## NiAu6Zn5 [Immm]
r²SCAN results
⟨V_Bader⟩(Ni): 11.3 Å³
⟨V_Bader⟩(Au): 19.4 Å³
⟨V_Bader⟩(Zn): 11.1 Å³

## Ca4AgIn [P21/m]
r²SCAN results
worst-axis ρ0λ: 40.1 ×10⁻¹⁶ Ω m²

## Hf1 Np3 Rb4 S8 [#166]
r2SCAN+rVV10 results
shortest Hf–S bond length: 2.62 angstrom
shortest Np–S bond length: 2.80 angstrom
shortest Rb–S bond length: 3.26 angstrom

## Al2 Cr3 Mn1 [#99]
r²SCAN results
unscreened Drude plasma energy: 2.13 eV
lowest principal unscreened plasma frequency: 1.35 eV
lowest bulk plasmon energy: 17.59 eV
fraction of incident sunlight absorbed by an opaque specimen: 48 %
fraction of daylight transmitted by a 10-nm-thick film: 19 %
bandwidth of hyperbolic dispersion: 0.00 eV

## Cr8 Fe1 Mn3 O16 [#8]
r2SCAN+U results
magnetisation μ0M: 0.19 T

## Pt3 Y4 Zn1 [#25]
r²SCAN results
worst-axis ρ0λ: 44.6 ×10⁻¹⁶ Ω m²

## La12Pd5Sn [Immm]
r²SCAN results
electric field gradient Vzz at Sn: 5.67 ×10²¹ V/m²
ηQ(Sn): 0.82

## Cu2 Ge1 S4 Sr1 [#154]
r²SCAN results
effective hole mass parallel to the ab plane: 0.81 mₑ
c-axis hole effective mass: 4.1 mₑ

## Mg1 O16 Ti3 V5 [#1]
r2SCAN+U results
shortest V–O bond length: 1.68 angstrom
shortest Ti–O bond length: 1.82 angstrom
shortest Mg–O bond length: 2.00 angstrom

## ScZr3Al8 [R3m]
r²SCAN results
electronic DOS at the Fermi energy: 0.42 per eV per atom

## molybdenum(III) fluoride [#167]
r2SCAN+U results
heat of formation: -2.79 eV/atom

## Fe6 Ge6 Zr1 [#191]
r²SCAN results
worst-axis ρ0λ: 122 ×10⁻¹⁶ Ω m²

## La1 Pd1 Rh1 Sn2 [#11]
r²SCAN results
La 5d electron count per atom (filled states): 2.0
occupied La 5d band centre relative to EF: -2.24 eV
La 4f electron count per atom (filled states): 0.2
occupied La 4f band centre relative to EF: -1.69 eV
Rh 4d electron count per atom (filled states): 8.5
occupied Rh 4d band centre relative to EF: -2.35 eV

## As2 Be1 K4 [#166]
r2SCAN+rVV10 results
C11: 33.2 GPa
C12: 11.4 GPa
C13: 7.4 GPa
C33: 47.4 GPa
C44: 4.0 GPa
C14: 1.4 GPa

## silver(II) sulphate [#2]
r²SCAN results
G-modulus: 16.3 GPa
elastic modulus: 41.6 GPa
Poisson's ratio: 0.27
D_calc: 4.13 g/cm³
bulk modulus (K): 25.0 GPa
universal anisotropy index A^U: 5.0

## P2 V3 [#83]
r²SCAN results
magnetisation μ0M: 0.17 T
spin polarization at EF: 38 %

## Ir2 Pd1 Zn8 [#71]
r²SCAN results
C11: 223 GPa
C12: 109 GPa
C13: 143 GPa
C22: 159 GPa
C23: 115 GPa
C33: 166 GPa

## I6 Pa1 Ti1 [#162]
r2SCAN+U+rVV10 results
occupied I 5p band centre relative to the VBM: -2.97 eV

## C₇H₆S₄ [#14]
r2SCAN+rVV10 shifted to the HSE06 gap results
calculated absorption onset relative to the band gap: 0.06 eV
direct-transition absorption onset at α = 10 × 10⁴ cm⁻¹: 2.72 eV
589 nm absorption coefficient due to k-conserving transitions: 0.00 per μm
theoretical maximum power conversion efficiency of a 0.5 μm thick solar cell from direct absorption: 9.4 %

## Rb3SrCd2Br9 [P-3m1]
r2SCAN+rVV10 results
⟨V_Bader⟩(Rb): 33.0 Å³
⟨V_Bader⟩(Sr): 18.3 Å³
⟨V_Bader⟩(Cd): 16.3 Å³
⟨V_Bader⟩(Br): 41.6 Å³

## C2 Pd1 Ti4 [#63]
r²SCAN results
electric field gradient Vzz at Pd: -11.9 ×10²¹ V/m²
ηQ(Pd): 0.46
unsigned quadrupole coupling constant (QCC) of Pd: 189 MHz
highest NQR transition frequency for Pd: 54.6 MHz
electric field gradient Vzz at C: -0.24 ×10²¹ V/m²
ηQ(C): 0.84

## Ir2 Mg1 Mn1 [#123]
r²SCAN results
volume dependence of the magnetic moment, ∂ln m/∂ln V: 0.76
bulk modulus (K): 191 GPa

## BaMgAuSn2 [I-4m2]
r²SCAN results
average Bader charge of Ba: 1.27 e
average Bader charge of Mg: 1.50 e
average Bader charge of Au: -1.03 e
average Bader charge of Sn: -0.87 e

## Au1 Sc1 Sn1 Te3 [#63]
r2SCAN+rVV10 results
worst-axis ρ0λ: 188 ×10⁻¹⁶ Ω m²

## Al2 Ga3 Sc1 [#65]
r²SCAN results
electronic DOS at the Fermi energy: 0.31 per eV per atom

## orthorhombic Sr2Si [Pnma]
r²SCAN results
electron effective mass mn* (density of states): 0.34 mₑ
300 K effective density of conduction-band states NC: 5.1e+18 cm^-3
spacing of the two lowest CBs: 0.65 eV
effective mass of a hole (m*h): 0.65 mₑ
m*_DOS,h: 1.3 mₑ
hole effective density of states (Nv) at 300 K: 3.8e+19 cm^-3

## Mn5 Mo5 Si6 [#38]
r²SCAN results
volume dependence of the magnetic moment, ∂ln m/∂ln V: 1.68
bulk modulus (K): 184 GPa

## Ag1 Sc2 Y1 [#99]
r²SCAN results
total magnetic moment per atom: 0.61 μB per atom

## Ca2Ir2InGe3 [Cm]
r²SCAN results
C11: 105 GPa
C12: 48.4 GPa
C13: 36.9 GPa
C22: 178 GPa
C23: 93.2 GPa
C33: 113 GPa

## Ba3 O1 P2 [#55]
HSE results
calculated bandgap energy: 1.05 eV

## C₂₀H₂₈N₈Na₂NiO₆ [#2]
r2SCAN+rVV10 results
electron effective mass m*: 44.00 mₑ

## Ca1 Ga1 La3 Si3 [#25]
r²SCAN results
La 5d electron count per atom (filled states): 2.2
occupied La 5d band centre relative to EF: -1.96 eV
La 4f electron count per atom (filled states): 0.1
occupied La 4f band centre relative to EF: -1.68 eV
Ga 4s electron count per atom (filled states): 1.3
occupied Ga 4s band centre relative to EF: -6.13 eV